formula  symmetry  system  method  remark  heat of formation [eV/atom]
HfTiC2  C2/m  -  SevenNet-0 (machine-learned potential)  -  -0.91
GeSiN2O  Cc  -  DFT (PBE)  doubtful: it includes the strain energy of another functional's geometry  -1.00
SiGe  C2/c  -  DFT (r2SCAN)  doubtful: it includes the strain energy of another functional's geometry  0.01
ordered SnS1.75Se0.25  Cm  -  PBE+D3(BJ)  -  -0.51
TaAsBr  R3m  -  PBE+D3(BJ)  -  -0.40
ordered Sn0.5Ge0.5S0.5Te0.5  R3m  -  DFT (LDA)  doubtful: it includes the strain energy of another functional's geometry  -0.29
BiNbCl  P3m1  2D form, 1 layer  DFT (LDA)  -  -0.58
NiIrSi2  Pmn21  -  RPBE  doubtful: it includes the strain energy of another functional's geometry  -0.58
B2 FeCo  Pm-3m  -  DFT (LDA)  doubtful: it includes the strain energy of another functional's geometry  0.03
Fe2PBr  P4mm  -  PBE+rVV10L  doubtful: it includes the strain energy of another functional's geometry  -0.07
SnTiCaSrO6  Pmmm  -  rSCAN  doubtful: it includes the strain energy of another functional's geometry  -2.90
Ti2BC  P21/m  -  rev-vdW-DF2  doubtful: it includes the strain energy of another functional's geometry  -0.83